Simulation summary

Compound; Space group; Functional; Lowest Γ-point phonon frequency excluding acoustic modes (imaginary reported as negative) [cm^-1]
Pt3Co3Fe2; No. 99; PET-OMat-S (machine-learned potential); 94.02